| compound | space group | case | functional | result |
|---|---|---|---|---|
| Rb2O2 | Immm | (011) surface | r²SCAN | ionization potential 1.7 eV |
| CuHg₂GaSe₄ | I4̄2m, #121 | (102) slab | r²SCAN | surface energy γ 0.3 J m⁻² |
| CaPtSi | P2₁3, #198 | (520) slab | r²SCAN | workfunction 3.8 eV |
| PrRhI | P-3m1 | (0001) surface | r2SCAN+rVV10 | workfunction 4.7 eV |
| GaRuO₄ | P2₁/c, #14 | - | HSE06 | theoretical energy gap 1.7 eV |
| Ni2SiP | Pbca | - | r²SCAN | formation energy from the elements -0.5 eV per atom |
| CuMgVO₄ | Cmcm, #63 | - | HSE06 | theoretical min. direct gap 2.83 eV |
| ScHf₃ | P6₃/mmc, #194 | - | r²SCAN | crystal density 10.65 g/cc; decomposition energy (negative if stable) 11 meV per atom; cohesive energy per atom 5.77 eV per atom; electronic density of states at the Fermi level N(E_F) 0.62 per eV per atom |